{"compound": "6H-CsNiF3", "space_group": "P63/mmc", "method": "r2SCAN+U", "energy of formation [eV per atom]": -2.61}
{"compound": "Sn2AuSb", "space_group": "R3m, #160", "method": "r2SCAN+rVV10", "energy of formation [eV per atom]": 0.01}
{"compound": "Fe2AsSe3", "space_group": "Pm, #6", "method": "DFT (r2SCAN)", "energy of formation [eV per atom]": -0.26}
{"compound": "Ga3Ir2Ni3", "space_group": "Cmmm, #65", "method": "DFT (r2SCAN)", "energy of formation [eV per atom]": -0.36}
{"compound": "NpAg2Se3", "space_group": "P31m, #157", "method": "r2SCAN+rVV10", "energy of formation [eV per atom]": -0.83}
{"compound": "InCu2DyO4", "space_group": "P-3m1, #164", "method": "DFT (r2SCAN)", "energy of formation [eV per atom]": -1.95}
{"compound": "Al2Co2LaB", "space_group": "P4/mmm, #123", "method": "DFT (r2SCAN)", "energy of formation [eV per atom]": -0.40}
{"compound": "HfK2Br6", "space_group": "Fm-3m, #225", "method": "r2SCAN+rVV10", "energy of formation [eV per atom]": -1.81}